First-principles data

Q: What does r2SCAN+rVV10 give for the reaction Ga(CH3)3(g) → Ga(CH3)2* + CH3* (dissociative adsorption; Ga(CH3)2 goes to the P atom and CH3 to the In atom) at two bonded surface atoms (bare In and bare P) on clean InP(110) slab (computational cell spanning 1.47 nm^2) (remark: charges from the smooth valence density)?
A: The Bader charge of the reacting P atom at the transition state is -1.00 e, the Bader charge of the reacting In atom at the transition state is 0.97 e, the Bader charge of the reacting Ga atom at the transition state is 1.20 e and the Bader charge of the reacting C atom at the transition state is -0.51 e.

Task: estimate the r2SCAN+rVV10 result for the reaction O-H* + PCl3 → O-PCl2* + HCl on amorphous SiO2 with 4.1 OH/nm² (1.45 nm² periodic slab model) (remark: one patch of a glass that a learned potential made; the slab has a lower form).
Answer: Bader charge of the reacting P atom at the transition state 1.51 e and Bader charge of the reacting Cl atom at the transition state -0.54 e